Relaxed structures from a DFT study of a regular Ga atom (as a self-trapping site) near the interface of amorphous Al2O3 on amorphous InGa3Zn2O8

They can include metastable forms and reference structures, such as a clean host or a free molecule. Learned potentials proposed many of the starting structures, and made any amorphous part.

A periodic cell (Al52Ga30In10O158Zn20), relaxed in r2SCAN:
270
Lattice="11 0 0 0 11 0 0 0 25.3497" pbc="T T T"
O 7.848 9.377 0.189
Ga 8.319 3.916 0.263
O 0.276 9.911 0.272
In 2.503 3.91 0.437
Zn 7.533 0.325 0.637
O 5.56 7.202 0.649
Zn 3.6 0.658 0.692
Ga 9.574 9.102 0.899
Ga 5.525 5.254 0.951
Ga 3.437 7.359 1.007
O 3.668 5.477 1.148
O 8.942 5.494 1.075
O 5.796 3.216 1.185
In 10.977 6.207 1.218
O 1.509 7.738 1.178
O 9.004 2.839 1.597
O 2.964 2.276 1.651
Zn 10.944 2.857 1.72
O 3.291 10.069 1.72
O 0.345 0.976 1.801
Zn 1.427 9.721 1.905
O 6.264 0.378 2.135
O 8.989 10.574 2.062
O 0.782 4.485 2.285
O 9.861 7.801 2.287
Ga 6.058 2.122 2.606
Zn 8.276 6.371 2.719
O 6.013 5.543 2.773
O 3.934 7.793 2.794
O 7.266 7.99 3.021
Ga 10.233 0.36 3.207
Zn 8.759 3.61 3.32
Ga 2.818 2.011 3.439
Ga 5.634 7.316 3.383
Ga 3.861 9.829 3.448
In 7.3 10.016 3.373
O 0.381 9.832 3.603
O 4.629 2.595 3.801
O 7.296 2.468 3.916
Zn 4.763 4.632 3.886
O 0.956 6.748 3.855
Ga 10.695 8.077 3.922
Ga 1.252 4.838 4.035
O 2.909 0.342 4.117
O 9.964 1.893 4.291
O 8.739 5.241 4.259
O 5.468 9.661 4.312
Zn 2.794 7.155 4.377
O 1.729 2.958 4.533
O 3.079 5.225 4.633
O 8.709 10.671 4.792
O 3.043 8.915 5.073
Zn 1.656 10.312 5.113
O 5.226 7.154 5.209
Ga 8.253 1.479 5.26
Ga 5.434 2.477 5.503
O 5.879 4.282 5.597
O 9.991 7.989 5.582
Zn 10.659 2.94 5.843
O 0.47 4.722 5.766
O 6.513 1.091 5.908
Ga 4.798 8.842 5.982
In 7.807 4.981 6.145
O 8.691 2.91 6.495
In 2.404 3.905 6.466
Zn 4.797 5.826 6.509
Zn 10.734 6.361 6.554
In 9.037 9.511 6.628
O 4 2.469 6.679
O 0.588 10.331 6.662
O 6.958 9.026 7.048
O 4.639 10.446 6.98
Ga 6.476 10.855 7.339
O 0.949 2.498 7.404
O 9.159 5.773 7.444
O 1.286 7.11 7.454
O 8.393 0.284 7.586
Zn 1.547 0.636 7.662
O 3.486 5.137 7.711
O 6.337 5.877 7.741
O 4.254 8.003 7.789
Ga 0.838 8.812 7.77
Ga 4.45 1.952 8.371
O 10.082 8.872 8.409
In 8.115 2.175 8.49
Ga 3.922 9.77 8.588
O 6.123 1.237 8.665
Zn 2.826 6.728 8.663
O 3.151 0.771 8.81
In 6.193 7.805 8.755
O 2.099 9.49 8.892
Ga 5.645 4.793 9.134
Ga 0.464 2.734 9.192
Zn 8.879 5.125 9.2
O 7.282 3.947 9.358
O 9.748 3.222 9.498
O 0.343 0.854 9.617
O 4.533 3.322 9.614
O 5.506 9.706 9.618
O 1.641 3.964 9.889
Ga 9.521 7.967 9.869
O 4.95 6.277 10.023
O 7.785 7.452 10.023
Zn 2.032 0.026 10.279
O 10.07 6.274 10.354
Zn 6.296 0.264 10.478
O 8.28 1.035 10.495
Ga 9.928 0.158 10.641
O 2.148 6.918 10.666
Ga 3.149 3.376 10.818
O 9.913 9.382 11.114
In 0.736 5.424 11.215
O 3.021 9.802 11.344
O 2.559 1.752 11.496
In 9.104 2.78 11.592
Zn 7.839 6.398 11.705
Ga 4.447 6.395 11.791
Ga 2.217 8.3 11.928
O 5.408 1.002 12.058
O 10.932 3.612 12.088
O 3.629 4.66 12.067
O 8.18 4.555 12.187
O 10.428 0.929 12.278
Zn 3.745 0.159 12.512
O 6.09 6.923 12.471
Ga 1.14 1.476 12.695
O 3.51 7.485 13.018
Ga 9.9 9.017 12.958
O 8.513 7.816 13.076
O 0.683 8.334 13.088
O 0.686 5.652 13.337
Ga 6.301 1.764 13.435
O 2.023 0.035 13.5
O 8.177 1.955 13.576
Ga 6.744 8.245 13.606
O 6.107 3.582 13.719
Zn 4.242 4.118 13.769
Al 0.139 4.064 13.863
Al 7.833 4.19 13.864
O 6.58 10.044 13.856
O 1.237 2.673 14.02
Al 0.743 7.055 14.343
O 9.741 10.091 14.468
O 9.502 4.028 14.614
Ga 9.32 0.916 14.751
O 7.483 5.653 14.843
Al 3.771 7.513 14.854
O 4.231 5.695 15.009
O 5.541 1.354 15.142
Al 2.056 10.466 15.146
O 5.775 7.633 15.156
O 3.418 9.302 15.15
O 2.132 6.812 15.329
O 10.353 7.31 15.371
Al 6.436 10.819 15.401
O 3.319 3.405 15.456
Al 5.87 5.826 15.691
Al 1.5 2.496 15.789
O 0.854 4.279 15.791
Al 2.566 5.11 15.833
Al 8.784 6.526 15.764
O 10.502 1.891 15.893
O 8.024 0.337 16.023
O 2.323 0.953 16.047
Al 9.986 9.024 16.023
O 0.719 9.662 16.047
O 8.293 8.247 16.128
Al 4.815 2.695 16.18
Al 9.806 3.561 16.393
O 5.826 4.143 16.51
O 5.749 9.787 16.606
Al 6.637 8.226 16.812
Al 4.092 9.33 16.824
O 9.025 5.188 16.944
O 8.114 2.87 16.972
O 4.09 7.609 17.046
O 6.736 6.383 17.228
Al 7.35 4.431 17.394
Al 7.984 1.225 17.569
O 2.642 5.265 17.587
O 4.372 1.957 17.679
O 1.607 2.584 17.744
O 2.929 10.213 17.667
Al 1.201 9.638 17.784
Al 2.745 1.041 17.92
Al 2.897 6.941 18.146
O 10.249 9.143 18.092
O 10.394 3.484 18.181
O 1.461 7.965 18.238
O 6.574 0.607 18.389
Al 1.276 4.335 18.36
O 9.436 0.852 18.496
Al 10.995 1.82 18.533
O 6.941 8.531 18.536
O 0.956 0.234 18.573
O 0.21 5.742 18.564
Al 9.552 5.071 18.942
Al 7.327 6.827 18.995
Al 10.83 7.441 18.969
O 7.598 4.774 19.111
O 9.08 6.872 19.089
Al 5.194 1.55 19.246
Al 9.538 10.285 19.354
Al 6.425 10.009 19.506
O 4.723 9.338 19.579
O 3.416 0.962 19.681
O 3.511 6.776 19.77
O 1.955 4.251 20.078
O 6.012 6.409 20.11
O 0.545 1.922 20.239
O 6.063 2.86 20.175
O 8.057 10.194 20.247
Al 1.078 0.174 20.472
Al 6.207 4.656 20.548
O 5.691 0.419 20.639
Al 4.949 7.827 20.589
O 2.167 9.75 20.585
O 9.89 4.724 20.661
O 0.257 7.49 20.692
Al 3.854 10.481 20.671
Al 3.017 5.492 20.844
O 10.538 10.33 20.768
Al 1.388 3.028 21.255
O 4.437 4.574 21.378
O 6.353 8.684 21.406
Al 1.799 8.173 21.538
Al 6.67 1.706 21.56
Al 0.13 5.824 21.563
O 8.351 2.378 21.939
O 1.879 6.257 21.95
O 3.671 8.212 21.863
Al 7.686 9.647 21.903
O 7.271 4.889 22.026
Al 8.946 4.229 22.097
O 1.075 0.445 22.267
O 2.757 2.456 22.27
O 0.485 3.98 22.398
O 3.952 10.925 22.494
Al 10.697 10.223 22.599
Al 4.207 3.388 22.672
O 9.17 9.091 22.724
O 7.09 0.15 22.777
O 9.834 5.99 22.799
O 5.699 2.469 22.858
O 0.894 8.864 23.03
Al 2.544 0.831 23.061
O 5.067 6.397 23.34
Al 6.639 5.781 23.427
Al 9.312 7.486 23.534
Al 4.266 7.907 23.47
Al 5.43 10.821 23.508
Al 8.743 1.73 23.558
O 10.051 0.559 23.906
O 9.324 3.602 23.916
O 7.631 7.143 23.991
Al 0.097 3.961 24.079
O 5.466 9.139 24.067
O 4.093 3.504 24.43
O 2.951 8.03 24.626
O 2.147 0.55 24.715
Al 5.739 2.599 24.766
O 6.697 4.619 24.813
Al 1.13 8.416 24.777
O 5.162 0.864 24.903
O 7.565 1.963 24.871
O 0.957 5.185 24.973
O 10.338 7.722 24.96
Al 6.635 8.212 25.038
O 0.58 2.61 25.105
Al 0.452 0.762 25.275
